Computed values

Q: What does HSE06 give for the As(Si)–v(O) center in alpha-quartz SiO2 (space group P3221) (spin-polarized, total moment 0 μB at charge state +1 and 1 μB at charge state 0, not the lowest-energy structure but a metastable one at charge state 0)?
A: The configuration coordinate displacement ΔQ for the +1/0 transition is 9.48 amu^½ Å and the ΔR_max between charge states +1 and 0 is 0.88 Å.

Task: estimate the HSE06 result for Be on C's site in 4H-SiC (space group P63mc) (on the quasi-cubic site of C, net spin 2 μB at charge +2 and 3 μB at charge +1, in a metastable form at charge +2) (remark: it has rearranged away from the named sites; one charge is never the lowest (negative U)).
Answer: configuration coordinate displacement ΔQ for the +2/+1 transition 6.08 amu^½ Å and ΔR_max between charge states +2 and +1 1.82 Å

Task: estimate the HSE06 result for Si(N) in β-Si3N4 (at the N site with 3 Si neighbors (average distance 1.74 Å), spin moment 1 μB in the 0 charge state and 0 μB in the -1 charge state, with the 0 charge state in a metastable structure) (remark: one charge is never the lowest (negative U)).
Answer: configuration coordinate displacement ΔQ for the 0/-1 transition 3.63 amu^½ Å and ΔR_max between charge states 0 and -1 0.57 Å

Q: What does HSE06 give for Te(O) in m-HfO2 (4-fold Hf-coordinated O site, mean distance 2.20 Å, total magnetic moment 0 μB for q = +4 and 1 μB for q = +3) (remark: it has rearranged away from the named sites; one charge is never the lowest (negative U); an unsure charge correction)?
A: The configuration coordinate displacement ΔQ for the +4/+3 transition is 3.83 amu^½ Å and the ΔR_max between charge states +4 and +3 is 0.26 Å.

Task: estimate the HISS result for the Zn(Si)–v(Si) center in Si (total magnetic moment 0 μB for q = 0 and 1 μB for q = -1) (remark: it has rearranged away from the named sites).
Answer: configuration coordinate displacement ΔQ for the 0/-1 transition 11.43 amu^½ Å and ΔR_max between charge states 0 and -1 1.31 Å

Task: estimate the HSE06 result for the In(Ga)–v(N) center in GaN (gallium nitride) (total magnetic moment 0 μB for q = +1 and 1 μB for q = 0).
Answer: configuration coordinate displacement ΔQ for the +1/0 transition 2.62 amu^½ Å and ΔR_max between charge states +1 and 0 0.14 Å

Task: estimate the HSE06 result for the Ga(Ge)–v(Ge) center in Ge (total magnetic moment 1 μB for q = -2 and 0 μB for q = -3) (remark: less sure for a partly filled level; depends on the cell's size).
Answer: configuration coordinate displacement ΔQ for the -2/-3 transition 1.76 amu^½ Å and ΔR_max between charge states -2 and -3 0.08 Å

Q: What does HSE06 give for W on In's site in InGaZnO4 (space group P2/m) (with its cations ordered, on the In site with 6 O neighbours at a mean 2.19 Å, net spin 1 μB at charge +2 and 2 μB at charge +1)?
A: The configuration coordinate displacement ΔQ for the +2/+1 transition is 1.85 amu^½ Å and the ΔR_max between charge states +2 and +1 is 0.12 Å.

Q: What does HSE06 give for Mg on Ga's site in β-Ga2O3 (space group C2/m) (on the Ga site with 6 O neighbours at a mean 2.00 Å, net spin 1 μB at charge 0 and 0 μB at charge -1) (remark: this level is far from its measurements)?
A: The configuration coordinate displacement ΔQ for the 0/-1 transition is 2.67 amu^½ Å and the ΔR_max between charge states 0 and -1 is 0.21 Å.

Task: estimate the HISS result for Fe on Al's site in alpha-Al2O3 (space group R-3c) (net spin 5 μB at charge 0 and 4 μB at charge -1).
Answer: configuration coordinate displacement ΔQ for the 0/-1 transition 1.09 amu^½ Å and ΔR_max between charge states 0 and -1 0.10 Å